When orthorhombic Ag3NbSe4 (Ima2) is calculated with revPBE (remark: doubtful: it includes the strain energy of another functional's geometry), the ΔE relative to the P-43m configuration is 218.9 meV per atom. When ZnCd3S4 (P-43m) (P-42m order) is calculated with PBEsol (remark: doubtful: it includes the strain energy of another functional's geometry), the ΔE relative to the P-43m configuration is 0.016 meV per atom. We ran GFN1-xTB (tight binding) on orthorhombic ordered Al0.75In0.25P (Amm2) (atomic ordering with Ima2 symmetry) and found that its ΔE relative to the P-43m configuration is 3.863 meV per atom.